Calculated properties

Compound	Case	Method	Remark	Result
β-Si$_{3}$N$_{4}$(0001) termination carrying 6.0 NH$_{2}$ + 6.0 NH per nm²	Mo atom (in F4H3MoN2; bonded to 4 F and N, and to N of the surface) of the adsorbed product of the step N-MoF5* + N2H4 → N-MoF4(NHNH2)* + HF (earlier: MoF6 binds at N-H and loses F as HF), coverage 0.67 per nm²	PBEsol ΔSCF on r2SCAN+rVV10 geometries	its lab check passed, but had no case like this; its calibration, in a metal, may not carry over; the product may have lower forms; less sure, as electrons probably drifted into a level that the hole pulls down; functionals disagree widely; less sure for a transition metal in a compound	Mo 3d5/2 BE (vs. E$_{vac}$ of the adsorbate-free surface, one-point calibration to experiment) 234.78 eV
H$_{3}$O⁺-mediated Ge–O bond hydrolysis in Ge(OH)F$_{2}$–OGe(OH)$_{3}$ (GeO$_{2}$ cluster model) in aqueous solution	3 further explicit waters, etchant at 1 mol/L, associative path	ωB97M-V/SMD//B3LYP-D4	this method missed its lab check; probably too high, as the hydronium must stay beside the bond	Gibbs free energy of TS4 (Ge–O cleavage and H transfer) relative to the separated reactants at 25 °C 46.7 kJ/mol; G(product complex) − G(separated reactants) at 25 °C 30.2 kJ/mol